Computed values

Fe4Ni3PdB8 (space group No. 8) | DFT (PBE) | mean Ni–neighbor distance (7 nearest neighbors) 2.211 angstrom | mean Pd–neighbor distance (7 nearest neighbors) 2.261 angstrom